Calculated properties

r2SCAN ΔSCF on r2SCAN+rVV10 geometries run on Si0.5Ge0.5(100)-(2×1) with the dangling bond of every dimer atom saturated by one H, F atom (in C2H2F3O2; bonded to C; one of 3 alike) of reacted CF3COOH (turned into C2H2F3O2 (with H from the slab, on Si)), 0.82 nm⁻² coverage (remark: one random arrangement of the alloy; other products may be lower) finished: core-level F 1s binding energy (from the vacuum level of the adsorbate-free surface, calibrated to one measured line) = 692.96 eV
transition-state theory on rev-vdW-DF2//r2SCAN+rVV10 run on amorphous SiO2 with 4.1 OH per nm², isopropoxodimethylaluminium adsorbed on a full inhibitor layer of acetic acid (bound by AcOH + OH* → C2H3O2* + H2O; 3.4 per nm²), 1.45 nm² cell, gas at 10 Pa (remark: not checked against measurements; one patch of a glass that a learned potential made; the slab has a lower form; with estimated vibrations) finished: log10 of the equilibrium fractional coverage by the intact molecule, ignoring reactions (250 °C) = -4.9
rev-vdW-DF2 run on XeF2 adsorbate on the clean (111) surface of iridium, coverage 0.98 per nm², reacted: split into Xe (on Ir) and 2 × F (on Ir), 2 Xe-F bonds opened (remark: the same calculation in r2SCAN+rVV10 missed its lab check) finished: reactive adsorption energy from the gas (negative if exothermic) = -3.57 eV
ωB97M-V/C-PCM//B3LYP-D4 run on the aqueous cleavage of the Si-N bond of Si(NHSiH3)2F-NHSiH3 (a cluster model of silicon nitride) by water (helped by HF), 3 further explicit waters, etchant at 1 mol/L, an alternative to the lowest path found, associative path (remark: this method missed its lab check; ωB97M-V's Si-N barriers are far below those from measured etch rates) finished: Gibbs energy barrier at 25 °C (largest rise from the reactants or any minimum reached first) = 73.3 kJ/mol
PBE0-D3(BJ) on r2SCAN+rVV10 geometries run on hydrogenated amorphous silicon carbonitride (SiCN:H) with 21% H (modelled as Si46N32C26H28), reaction Si-N + HF → Si-F + H-N of one molecule with one Si-N bond, at one 1.77 Å bond picked for a low transition state, with the attacked Si bonded to 1 H and 3 N, and the leaving N to 3 Si at angles of 113° and 116° to the bond (remark: barely checked against measurements; the glass is a bond-switching model; this glass's gap and easiest reactions may be those of defects; probably about 0.2 eV too low, to judge by coupled cluster on molecules) finished: transition-state energy (relative to the free gas and the empty glass) = -0.16 eV, activation barrier (from the molecule's lowest state beside the bond) = 0.27 eV
harmonic transition-state theory on optB88-vdW//rev-vdW-DF2 run on reaction Ru(acac)2(CO)2* + O* → Ru(acac)(CO)2* + CH3C(O)2CHC(CH3)O* on Ru(0001), acac: acetylacetonate (remark: the same calculation in rev-vdW-DF2 missed its lab check on barriers; only an estimate, as no saddle converged) finished: log10 of the forward rate constant in s⁻¹ (200 °C, per site at unit coverages) = 2.8, log10 of the forward rate constant in s⁻¹ (300 °C, per site at unit coverages) = 4.7, log10 of the forward rate constant in s⁻¹ (400 °C, per site at unit coverages) = 6.1, log10 of the backward rate constant in s⁻¹ (300 °C, per site at unit coverages) = 2.7
PBE0-D3(BJ)/SMD//B3LYP-D4 run on aqueous cleavage of the Si-O bond of Si(OSiH3)2(SiH3)-OSiH3 (a cluster model of silicon's native oxide) by acid hydrolysis with H3O⁺, 3 added explicit waters, c(etchant) = 1 mol/L, along the associative path (remark: this method missed its lab check; in ωB97M-V/SMD it lies below a neighboring minimum, so is no barrier from that side; probably too high, as the hydronium must stay beside the bond) finished: Gibbs energy of the first transition state relative to the separated reactants (Si-O forms and H transfer, 25 °C) = 91.9 kJ/mol
PBEsol run on Ruddlesden-Popper Sr2TiO4 with 2 K_Sr + 2 Ta_Ti in a supercell of 4 formula units, lowest in energy of the arrangements tried, relaxed to σ_ij = 0, Cm space group (remark: not checked against measurements; its symmetry isn't settled) finished: theoretical band gap = 1.7 eV
r2SCAN run on PdSb2 (space group Pa-3), r2SCAN structure finished: ballistic conductance per area (across the (001) plane) = 0.240 ×10¹⁵ S/m², ballistic conductance per area (across the (110) plane) = 0.245 ×10¹⁵ S/m², ballistic conductance per area (across the (111) plane) = 0.245 ×10¹⁵ S/m²
RPBE//rev-vdW-DF2 run on Mo(110) with adsorbed Si(CH3)2(N(CH3)2) (remark: the same calculation in rev-vdW-DF2 missed its lab check) finished: formation energy (against CH4(g), NH3(g), SiH4(g) and H2(g)) = 2.19 eV
vdW-DF2 run on ethanethiol adsorbed on clean RuO2(110), molecular adsorption, coverage 0.85 nm⁻² (remark: the same calculation in r2SCAN+rVV10 missed its lab check; at best metastable, as a reacted form is lower in r2SCAN+rVV10) finished: adsorption energy (negative if bound) = -1.51 eV
optB88-vdW//rev-vdW-DF2 run on the reaction TiCpCl3* + Al(CH3)3* → Al(CH3)3Cl* + TiCpCl2* on Al-terminated γ-TiAl(110) (remark: the same calculation in rev-vdW-DF2 missed its lab check; only an estimate, as no saddle converged) finished: activation barrier from the separately adsorbed reactants = 0.30 eV
rev-vdW-DF2 run on single Cl-for-Si substitution 4.6 Å deep in the Si/Ti-terminated C54-TiSi2(131) slab, cell edges a₀ < b₀ < c₀ finished: height of Cl above the clean surface's top atoms = -4.53 Å, displacement of Cl from the lattice site = 0.06 Å, distance from Cl to the nearest Ti = 2.49 Å, distance from Cl to the nearest Si = 2.79 Å, Bader charge of Cl = -0.80 e, largest displacement of a host atom = 0.38 Å
r2SCAN+rVV10 run on initially clean Si(111)-(2×2) adatom–rest-atom surface after adsorption of 11.7 H atoms per nm², periodic surface cell, 1.53 nm² in area (remark: a rebuilt layer, which a real surface needn't reach) finished: mean Bader charge before the modification (surface Si bonded to 1 H of the added atoms) = 0.03 e, mean Bader charge after the modification (surface Si bonded to 1 H of the added atoms) = 0.67 e, mean length of the intact back bonds to Si before the modification (surface Si bonded to 1 H of the added atoms) = 2.383 Å, mean length of the intact back bonds to Si after the modification (surface Si bonded to 1 H of the added atoms) = 2.347 Å
r2SCAN+rVV10 run on sphalerite-structure ZnO:(Na,Sc) with 4.17 at.% Na and 4.17 at.% Sc relative to all cations, unstressed, disorder represented by a single Zn44Na2Sc2O48 quasirandom cell finished: mean Bader charge of Zn = 1.28 e, mean Bader charge of Sc = 2.01 e, mean Bader charge of Na = 0.85 e, mean Bader charge of O = -1.29 e
harmonic transition-state theory on RPBE//rev-vdW-DF2 run on the reaction SiBrI* → SiI* + Br* on Si-terminated tetragonal WSi2(112) finished: log10 of the forward rate constant in s⁻¹ (200 °C) = 9.3, log10 of the forward rate constant in s⁻¹ (300 °C) = 9.8, log10 of the forward rate constant in s⁻¹ (400 °C) = 10.2, log10 of the backward rate constant in s⁻¹ (300 °C, per site at unit coverages) = 5.6
LAK on r2SCAN geometries run on low-density a-InGaZnO4 (ρ = 5.24 g/cm³), H atom (neighbours Ga at 1.65 Å (which has 3 O), Zn at 1.74 Å (3 O); nearest O at 2.40 and 2.59 Å) at an O vacancy holding one H (charge +1; as H on metal; the missing O was bonded to 1 Ga and 2 Zn; nearest metals Ga at 1.9 Å, Zn at 2.1 Å, Zn at 2.2 Å, Zn at 3.0 Å and Ga at 3.0 Å) (remark: such values missed their lab check, which had only other elements; a learned potential made the glass; includes a lasting rearrangement of the glass) finished: quadrupole coupling C_Q of ²H = 0.088 MHz, field-gradient asymmetry η = 0.11
detailed balance with unit sticking on r2SCAN+rVV10//rev-vdW-DF2 run on SiH3Cl on Co/Si-terminated CoSi2(110) (remark: the same calculation in rev-vdW-DF2 missed its lab check on binding energies; some starts fell apart, so it may be short-lived) finished: log10 of the desorption rate constant in s⁻¹ (200 °C) = 10.5, log10 of the desorption rate constant in s⁻¹ (300 °C) = 11.3, log10 of the desorption rate constant in s⁻¹ (400 °C) = 11.7
ωB97M-V//PBE0-D3(BJ) run on the gas-phase reaction Al(CH3)2Cp → Al(CH3) + cyclo[CH(CH3)CHCHCHCH] (remark: not checked against measurements) finished: reaction enthalpy at 298 K = 228.8 kJ/mol
r2SCAN-D4//ωB97X-D3(BJ) run on the gas-phase ion-pair formation e⁻ + SbPhCl2 → SbPhCl⁺ + Cl⁻ + e⁻ (remark: not checked against measurements) finished: thermochemical threshold energy at 0 K = 7.17 eV
r2SCAN+rVV10 run on a free-standing (011) film of 8 cation layers cut from monoclinic (P21/c) Hf0.5Zr0.5O2, Hf and Zr in alternate planes, with 2 H2O taken up on each face per 38 Å² cell (remark: not checked against measurements; sensitive to the arrangement of H) finished: mean bond length in cation layer 1 (counted from the face with the higher vacuum level) = 2.099 Å, mean bond length in cation layer 2 (counted from the face with the higher vacuum level) = 2.127 Å, mean bond length in cation layer 3 (counted from the face with the higher vacuum level) = 2.132 Å, mean bond length in cation layer 4 (counted from the face with the higher vacuum level) = 2.132 Å, mean bond length in cation layer 5 (counted from the face with the higher vacuum level) = 2.132 Å, mean bond length in cation layer 6 (counted from the face with the higher vacuum level) = 2.132 Å
transition-state theory on optB88-vdW//r2SCAN+rVV10 run on clean Cu(111), reaction SiMe2(tBu)(NMe2) → C8H20NSi* + H* (by C-H scission; SiMe2(tBu)(NMe2) = (tert-butyl)(dimethylamino)dimethylsilane), cell footprint 0.88 nm², gas pressure set to 10 Pa (remark: r2SCAN+rVV10 missed its lab check on sticking probabilities; assumes that the H is carried off) finished: log10 of the net rate per site in s⁻¹, ignoring competing reactions (150 °C) = -2.1, log10 of the net rate per site in s⁻¹, ignoring competing reactions (250 °C) = -2.1, log10 of the net rate per site in s⁻¹, ignoring competing reactions (350 °C) = -2.0, log10 of the net rate per site in s⁻¹, ignoring competing reactions (450 °C) = -1.9
PBEsol on HSE06 geometries run on 4H-SiC (space group P63mc), O on C's site next to a vacancy of Si, 4H polytype, charge -1, spin 1/2, on the hexagonal site of C and the quasi-cubic site of Si, about C1 symmetry, nucleus: Si with 4 C at 1.83 to 1.90 Å, 1.83 Å from the atom with the most spin finished: net spin on the atom (in its Voronoi cell) = 0.012 electrons
PBE0-D3(BJ) run on gas-phase reaction ZrF4(C2H4) → ZrF4 + C2H4 finished: shortest Zr-C distance to the leaving ligand in the reactant = 3.041 Å, longest Zr-C distance to the leaving ligand in the reactant = 3.044 Å, total Wiberg-Mayer bond order to the leaving ligand = 0.16, Bader charge on the leaving ligand in the reactant = 0.06 e, electronic dissociation energy to unrelaxed fragments = 47 kJ/mol